First-principles data

r2SCAN run on geikielite (magnesium titanate) (R-3), (10-14) face, O termination above 2 O finished: perpendicular relaxation of the outermost oxygen atoms away from the slab's central plane = -0.07 angstrom
r2SCAN+U run on Ni3Fe4(PO4)6 (P-1), (0 0 1) face, a half-occupied layer of O termination above FeO finished: perpendicular relaxation of the outermost oxygen atoms away from the slab's central plane = -0.06 angstrom